Computed values

PBEsol predicts that Se substituting for As in Nb2AsP (Imm2) (20% Se) has an a-axis length of 3.353 Å, a unit-cell parameter b of 3.398 Å, a lattice constant c of 11.47 Å, an average distance from the impurity site to the 6 nearest atoms of 2.598 Å and a relative change in mean atomic volume of 0.016 %.
LAK predicts that ordered Ba0.5Sr0.5Hf0.5Zr0.5O3 (Pmmm, No. 47) has a volume per atom of 14.7 Å³ per atom.
LDA gives L10 NiPt(110) surface (P4/mmm, No. 123) (film thickness 7.7 Å) a total magnetic moment per atom of 0.50 μB per atom.
SevenNet-0 (machine-learned potential) gives La3YAl4O12 (Im-3m, No. 229) a maximum phonon frequency at Γ (simulation cell) of 738.1 1/cm.
PBE predicts that Al_i^{0} in In4GaAlAs6 (P1, No. 1) (24-site supercell) has a calculated largest Eg near the Fermi energy of 0.294 eV and a calculated electronic gap between occupied and empty levels of 0.000 eV.
PBE gives Sn_In in ordered In0.25Ga0.75As (Amm2, No. 38) (1 out of 4) (remark: doubtful) an energy of substitution of 0.64 eV.
PBE gives a (010) film of PtZnGa8 (about 12 Å thick (on the ordered crystal's own axes)) a DOS within ~0.2 eV of EF of 0.389 states/eV per atom.
rigid-ion Morse (force field) predicts that the (100) surface of Sr2ZrTiO6 (I4/m) (8.4 Å film) has a surface energy per unit area of 1.72 J m⁻².
r2SCAN+rVV10 gives a thin film exposing the (100) face of titanium monosilicide (~7 Å thick, outermost Ti replaced by V) (remark: doubtful) an E_vac − EF of 4.35 eV.
PBE predicts that Ta6Mo(001) surface (C2/m, No. 12) (film thickness 21.7 Å) has a DOS within ~0.2 eV of EF of 1.071 states/eV per atom.
LDA gives a free-standing 2D crystal of tetragonal LaOBiS2 (thickness of 2 layers) (remark: doubtful: it includes the strain energy of another functional's geometry) a cleavage energy Ecl of 0.47 J m⁻².
PBE+D3(BJ) predicts that Pb_Ga in ordered AgGaTe0.5Se1.5 (Fmm2, No. 42) (1 out of 8) (remark: doubtful: it includes the strain energy of another functional's geometry) has an energy of substitution of 1.03 eV.
PBE+D3(BJ) predicts that Bi3Sb3Se4Te5 (Cm, No. 8) has an a-axis length of 21.89 Å, a unit-cell parameter b of 4.216 Å, a lattice constant c of 10.12 Å, a crystal density of 7.120 g/cm3, an average nearest-neighbor distance of 2.962 Å and a cell angle beta (conventional cell) of 103.5 deg.
PBEsol predicts that ordered AlAs0.4Sb0.6 (I-4m2, No. 119) has a heat of formation of -0.21 eV atom⁻¹.
PBE+D3(BJ) gives orthorhombic zinc silicon nitride(100) surface (Pna21, No. 33) (film thickness 10.6 Å) (remark: doubtful: it includes the strain energy of another functional's geometry) a surface energy per unit area of 2.48 J m⁻².
PBE+D3(BJ) gives a free-standing 2D crystal of VTaTe4 (P2/m, No. 10) (1-layer) an average nearest-neighbor distance of 2.726 Å, a thickness excluding van der Waals radii of 3.625 Å, an a-axis length of 3.598 Å and a unit-cell parameter b of 6.266 Å.
SevenNet-0 (machine-learned potential) gives Zr2CO (R-3m, No. 166) a stiffness matrix element C44 of 82.58 GPa, a ν_VRH of 0.319, a longitudinal wave speed cL in a polycrystal of 6.668 km/s, a speed of sound (shear waves, polycrystal) of 3.441 km/s and a θD from elastic constants of 491.1 K.
PBEsol predicts that Sb_Se in a sheet of GePtS2Se2 (1 out of 12) (remark: doubtful) has an E_vac − EF of 5.65 eV.
PBEsol gives As_Se in ordered SnS1.5Se0.5 (Ima2, No. 46) (1 out of 4) (remark: doubtful: it includes the strain energy of another functional's geometry) an energy of substitution of 1.65 eV.
PBEsol predicts that Ni_Fe (next to 4 Fe and 4 Mn) in Mn3Fe3Co2 (P-4m2, No. 115) (Ni doping level: 16.7%) has an a-axis length of 3.965 Å, a lattice constant c of 5.604 Å, an average distance from the impurity site to the 8 nearest atoms of 2.447 Å and a relative change in mean atomic volume of 0.284 %.
PBE gives RuCoNiSi6(100) surface (Imm2, No. 44) (film thickness 3.8 Å) an E_vac − EF of 4.69 eV.
PBEsol gives MgAl2O4 (Imma) a calculated largest Eg near the Fermi energy of 4.436 eV and a calculated electronic gap between occupied and empty levels of 4.436 eV.
Stillinger-Weber (force field) gives ordered HgSe0.5Te0.5 (R3m, No. 160) a volume per atom of 30.8 Å³ per atom.
optB88-vdW gives a neutral Ga vacancy (next to 1 As and 3 P) in Ga3Al2P4As (Imm2) (30-atom cell, from the pure elements) (remark: doubtful: it includes the strain energy of another functional's geometry) a ΔEf of 3.84 eV.